DFT results

PBEsol+U run on Zr3GeO8 in I-42m, Mn-on-Zr substitution (Mn_Zr) (8-fold site), on 1 of 6 sublattice sites finished: net spin moment of the cell = 3 μB, largest spin moment on one atom = 3.375 μB
PBEsol+D3(BJ) run on H6CdI2C2N2O2 in P-1, neutral I-site vacancy (V_I), 30-atom supercell finished: net spin moment of the cell = 1 μB, largest spin moment on one atom = 0.213 μB
PBEsol+SOC run on hafnium zirconate (HfZrO4) in I41md, neutral Zr-site vacancy (V_Zr), 48-atom supercell finished: net spin moment of the cell = 3.999 μB, largest spin moment on one atom = 0.607 μB, largest orbital moment on one atom, in size = 0.007 μB
r²SCAN+D3(BJ) run on strontium dialuminate (SrAl4O7) in C2/c, Na-on-Sr substitution (Na_Sr), on 1 of 4 sublattice sites finished: net spin moment of the cell = 1 μB, largest spin moment on one atom = 0.520 μB
MS-PBEl run on zincblende mercury(II) sulfide, Au-on-Hg substitution (Au_Hg), on 1 of 27 sublattice sites (remark: doubtful) finished: net spin moment of the cell = 0.499 μB, largest spin moment on one atom = 0.099 μB
r²SCAN0 run on thallium(I) astatide (TlAt) in Fm-3m, neutral Tl on the At site (Tl_At), 32-atom supercell finished: net spin moment of the cell = 2 μB, largest spin moment on one atom = 0.279 μB
r²SCAN run on 2H-ScCuO2 in P63/mmc, Gd substituting for Sc, 1 in 8 finished: net spin moment of the cell = 7 μB, largest spin moment on one atom = 6.733 μB
rVV10 run on SnNb2MoS8 in P3m1, Bi-on-Nb substitution (Bi_Nb) (site 2 of 2), on 1 of 6 sublattice sites (remark: doubtful) finished: net spin moment of the cell = 0.812 μB
DFT-LDA run on wurtzite aluminium nitride in P63mc, Ag-on-Al substitution (Ag_Al), on 1 of 36 sublattice sites finished: net spin moment of the cell = 2.001 μB, largest spin moment on one atom = 0.436 μB
GGA-PBEsol run on SnGeSi2O8 in P2/m, neutral Si-site vacancy (V_Si), 48-atom supercell (remark: doubtful: the moment doesn't fit the electron count, so bands are partly filled on this k-mesh) finished: net spin moment of the cell = 3.444 μB, largest spin moment on one atom = 0.443 μB
GGA-PBEsol run on MgZn2SSe2 in I-4m2, Sb substituting for Se, 1 in 10 finished: net spin moment of the cell = 1 μB, largest spin moment on one atom = 0.261 μB
N12 run on Ga4Al4As5Sb3 in P3m1, Zn-on-Ga substitution (Zn_Ga) (site 2 of 4), on 1 of 12 sublattice sites (remark: doubtful) finished: net spin moment of the cell = 0.308 μB, largest spin moment on one atom = 0.020 μB
r²SCAN+D3(BJ)-ATM run on LiZn2AlO4 in I-42m, neutral Zn-site vacancy (V_Zn), 40-atom supercell finished: net spin moment of the cell = 2 μB, largest spin moment on one atom = 0.319 μB
r²SCAN run on GaAl2N3 in P31m, C-on-N substitution (C_N) (next to 2 Al and 2 Ga), on 1 of 18 sublattice sites finished: net spin moment of the cell = 0.998 μB, largest spin moment on one atom = 0.331 μB
PBEsol+SOC run on CaNi2O5 in Cmcm, Cu-on-Ni substitution (Cu_Ni), Cu doping level: 25% (remark: not the ground state; doubtful) finished: net spin moment of the cell = 4.862 μB
DFT-LDA run on Li2In2SiS6 in Cc, neutral Li on the Si site (Li_Si), 44-atom supercell finished: net spin moment of the cell = 1 μB, largest spin moment on one atom = 0.359 μB
r²SCAN run on LiFeC2O6 in R-3, H-on-O substitution (H_O), on 1 of 24 sublattice sites (remark: not the ground state) finished: net spin moment of the cell = 19 μB, largest spin moment on one atom = 4.093 μB
r²SCAN run on La2NiGeO6 in C2/m, In substituting for Ge, 1 in 4 (remark: not the ground state) finished: net spin moment of the cell = 7 μB, largest spin moment on one atom = 1.625 μB
rVV10 run on stibnite (antimony(III) sulfide), Hg-on-Sb substitution (Hg_Sb) (3-fold site), on 1 of 16 sublattice sites (remark: doubtful: the moment doesn't fit the electron count, so bands are partly filled on this k-mesh) finished: net spin moment of the cell = 0.764 μB, largest spin moment on one atom = 0.099 μB
PBEsol+U run on Na4NpO5 in I4/m, N-on-O substitution (N_O) (6-fold site), on 1 of 15 sublattice sites finished: net spin moment of the cell = 4 μB, largest spin moment on one atom = 1.017 μB
HSE run on Mn3RhN in P-4m2, Co substituting for Rh, 1 in 8 finished: net spin moment of the cell = 2.069 μB, largest spin moment on one atom = 3.663 μB
r²SCAN+rVV10 run on CrPt6Au in P4/mmm, neutral Cr on the Pt site (Cr_Pt) (next to 4 Cr and 8 Pt), 32-atom supercell (remark: doubtful) finished: net spin moment of the cell = 13.31 μB
r²SCAN run on Fr2ScAgCl6 in I4/mmm, O-on-Cl substitution (O_Cl), on 1 of 18 sublattice sites finished: net spin moment of the cell = 1 μB, largest spin moment on one atom = 0.197 μB
r²SCAN run on delafossite copper(I) gallium oxide, vanadium-on-Ga substitution, V doping level: 14.3% finished: net spin moment of the cell = 2 μB, largest spin moment on one atom = 1.854 μB, median energy of the optical transitions = 5.193 eV
DFT-LDA run on CaOCl, neutral Cl-site vacancy (V_Cl) in a sheet, 24-atom supercell (remark: doubtful) finished: net spin moment of the cell = 0.000 μB, largest spin moment on one atom = 0.000 μB
DFT-LDA run on In5Al2PAs6 in Imm2, neutral H interstitial (H_i), 28-atom supercell (remark: doubtful) finished: net spin moment of the cell = 0.000 μB, largest spin moment on one atom = 0.000 μB
PBEsol+SOC run on La2Se3 in R-3c, P substituting for Se, 16.7% P finished: net spin moment of the cell = 0.995 μB, largest spin moment on one atom = 0.287 μB, largest orbital moment on one atom, in size = 0.002 μB
r²SCAN+D3(BJ)-ATM run on Cd3Zn3S4Se2 in P-4m2, neutral Zn vacancy (next to 2 S and 2 Se), 24-atom cell (remark: doubtful: the moment doesn't fit the electron count, so bands are partly filled on this k-mesh) finished: net spin moment of the cell = 1.051 μB, largest spin moment on one atom = 0.289 μB
r²SCAN run on Nb2CoNi3 in P63/mmc, Fe substituting for Co, 1 in 6 (remark: doubtful) finished: net spin moment of the cell = 26.89 μB
DFT-LDA run on columbite titanium(IV) oxide, H-on-O substitution (H_O), on 1 of 32 sublattice sites (remark: doubtful: the moment doesn't fit the electron count, so bands are partly filled on this k-mesh) finished: net spin moment of the cell = 0.794 μB, largest spin moment on one atom = 0.132 μB
r²SCAN+D3(BJ) run on Zn4STe3 in R3m, Sb substituting for Te (site 2 of 3), 1 in 12 (remark: doubtful: the moment doesn't fit the electron count, so bands are partly filled on this k-mesh) finished: net spin moment of the cell = 0.556 μB, largest spin moment on one atom = 0.123 μB
SCAN run on SrBeSbH in P3m1, Sn-on-Sb substitution (Sn_Sb), on 1 of 9 sublattice sites finished: net spin moment of the cell = 0.993 μB, largest spin moment on one atom = 0.363 μB